Calculated properties

With r²SCAN+rVV10//rev-vdW-DF2, we obtain for the reaction CH3CH(CH3)OH* → CH3CH(CH2)OH* + H* on Rh(111) precovered with 1.9 (Cp) per nm² (1.57 nm² cell) (remark: the same calculation in rev-vdW-DF2 missed its lab check on clean surfaces' barriers; the slab's lower magnetic state isn't used) an E$_{TS}$ − E$_{IS}$, with the adsorbed reactant as initial state of 0.64 eV.

With rev-vdW-DF2, we obtain for the reaction AlH(CH$_{3}$)$_{2}$* → AlH(CH$_{3}$)* + CH$_{3}$* on Al-terminated θ-CuAl$_{2}$(001) precovered with 2.2 dmap per nm² (1.83 nm² cell, dmap: 1-dimethylamino-2-propoxide) (remark: this method missed its lab check on clean surfaces' barriers; the layer rearranges into a higher form than its reference, and a lower one may exist; the surface itself rearranges) an E$_{TS}$ − E$_{IS}$, with the adsorbed reactant as initial state of 0.83 eV.